Computed values

Ge1 Te3 Tl3 (space group R-3, rhombohedral) by r²SCAN+rVV10 -> density 7.61 g/cm³, energy above competing phases 22 meV/atom, cohesive energy 2.91 eV/atom [experiment: Ge1 Te3 Tl3 (triclinic, P-1): density = 7.68 g/cm³ (X-ray density)]
B3 Fe1 V1 (space group Cmcm, orthorhombic) by r²SCAN -> density 5.90 g/cm³, cohesive energy 6.16 eV/atom, states at Fermi level 0.363 per eV per atom
AgGaSi2As4 (space group I-42m) by r²SCAN -> density 4.95 g/cm³, cohesive energy 3.40 eV/atom, states at Fermi level 0.009 per eV per atom
LuRuB2 (space group Pnma) by r²SCAN -> density 10.38 g/cm³, cohesive energy 6.43 eV/atom, states at Fermi level 0.575 per eV per atom
In6 Se7 (space group R-3m, rhombohedral) by r²SCAN -> density 6.14 g/cm³, energy above competing phases 81 meV/atom, cohesive energy 3.07 eV/atom, states at Fermi level 0.14 per eV per atom
ferberite (FeWO4) (space group P2/c, monoclinic) by r²SCAN -> density 7.65 g/cm³, cohesive energy 6.05 eV/atom [experiment: density = 7.51 g/cm³ (ferberite, natural mineral)]
CsZn2P2 (space group I4/mmm) by r²SCAN -> density 4.54 g/cm³, energy above competing phases 70 meV/atom, cohesive energy 2.48 eV/atom, states at Fermi level 0.37 per eV per atom
CdSiAs2 (space group P-4m2) by r²SCAN+rVV10 -> density 5.08 g/cm³, energy above competing phases 98 meV/atom, cohesive energy 3.16 eV/atom [experiment: CdSiAs2 (chalcopyrite, I-42d): density = 5.12 g/cm³ (from lattice constants)]
ordered Cs0.75Li0.25F (space group R-3c, rhombohedral) by r²SCAN+rVV10 -> density 4.44 g/cm³, energy above competing phases 33 meV/atom, cohesive energy 3.90 eV/atom
PbSe4 (space group P21) by r²SCAN+rVV10 -> density 6.13 g/cm³, energy above competing phases 29 meV/atom, cohesive energy 3.02 eV/atom
Ba5 Nb2 O9 (space group P6_3/mmc, hexagonal) by r²SCAN -> density 5.75 g/cm³, energy above competing phases 35 meV/atom, cohesive energy 6.00 eV/atom
Sr4Al7Si16 (space group P-43n) by r²SCAN -> density 2.79 g/cm³, energy above competing phases 67 meV/atom, cohesive energy 4.15 eV/atom, states at Fermi level 0.18 per eV per atom
Be8 Sn1 Te10 (space group P222_1, orthorhombic) by r²SCAN+rVV10 -> density 5.23 g/cm³, energy above competing phases 23 meV/atom, cohesive energy 3.53 eV/atom
bixbyite-type Al2O3 by r²SCAN -> density 3.86 g/cm³, energy above competing phases 40 meV/atom, cohesive energy 6.41 eV/atom [experiment: Al2O3 (hexagonal, R-3c): density = 4 g/cm³; Al2O3 (phase not stated): cohesive energy = 6.39 eV per atom]
Mo1 O3 (space group C2/m, monoclinic) by r²SCAN+rVV10 -> density 4.47 g/cm³, energy above competing phases 71 meV/atom, cohesive energy 5.66 eV/atom [experiment: Mo1 O3 (orthorhombic, Pnma): density = 4.71 g/cm³; Mo1 O3 (rhombic, Pnma): cohesive energy = 5.5367 eV per atom (0 K)]
N1 Zr1 (space group P6_3/mmc, hexagonal) by r²SCAN -> density 7.24 g/cm³, energy above competing phases 24 meV/atom, cohesive energy 7.17 eV/atom, states at Fermi level 0.34 per eV per atom [experiment: N1 Zr1 (NaCl type, Fm-3m): cohesive energy = 7.25 eV per atom; N1 Zr1 (fcc, Fm-3m): density = 7.32 g/cm³]
ordered K0.5Li0.5O (space group P6_3/mmc, hexagonal) by r²SCAN -> density 2.54 g/cm³, energy above competing phases 86 meV/atom, cohesive energy 3.34 eV/atom
O12 Re1 Sm6 (space group P2_1/c, monoclinic) by r²SCAN -> density 7.64 g/cm³, energy above competing phases 27 meV/atom
CuMg4O5 (space group I4/m) by r²SCAN+U -> density 4.29 g/cm³, energy above competing phases 40 meV/atom
Li1 N4 Na1 W1 Zr1 (space group Pc, monoclinic) by r²SCAN -> density 5.22 g/cm³, cohesive energy 5.46 eV/atom
Dy2 O4 Sr1 (space group Pnma, orthorhombic) by r²SCAN -> density 7.76 g/cm³, energy above competing phases -10 meV/atom
O2 Sr1 (space group I4/mmm, tetragonal) by rev-vdW-DF2 -> density 4.74 g/cm³ [experiment: density = 4.78 g/cm³ (tetragonal, 298 K)]
Ti3 W1 (space group P6_3/mmc, hexagonal) by r²SCAN -> density 8.13 g/cm³, energy above competing phases 222 meV/atom, cohesive energy 5.31 eV/atom, states at Fermi level 1.65 per eV per atom
Li1 Ni1 O4 Sb1 (space group Pmc2_1, orthorhombic) by r²SCAN+U -> density 5.62 g/cm³, energy above competing phases 73 meV/atom